Calculated properties

| formula | method | remark | defect segregation energy, E_seg, from the TiN bulk to the boundary (negative for attraction) [eV] |
|---|---|---|---|
| diffusion of the pair of substitutional Cu and a vacancy on N sites along the Σ13 (510)[001] symmetric tilt grain boundary in rock-salt TiN | r²SCAN | not checked against measurements | -4.23 |